DFT results

Crystal	Space group	Theory	Result
CoN2Se2	C2/m, no. 12	r²SCAN+rVV10	avg. Bader charge (Co) 0.55 e; avg. Bader charge (N) -0.01 e; avg. Bader charge (Se) -0.26 e
IrHgIn3	Pm-3m, no. 221	DFT-r2SCAN	avg. Bader charge (Ir) -1.41 e; avg. Bader charge (Hg) -0.24 e; avg. Bader charge (In) 0.55 e
Sr8Ir2In	C2/m, no. 12	DFT-r2SCAN	avg. Bader charge (Sr) 1.04 e; avg. Bader charge (Ir) -2.95 e; avg. Bader charge (In) -2.45 e
TaRuRhGe	I-4m2, no. 119	DFT-r2SCAN	avg. Bader charge (Ta) 1.44 e; avg. Bader charge (Ru) -0.65 e; avg. Bader charge (Rh) -0.73 e; avg. Bader charge (Ge) -0.06 e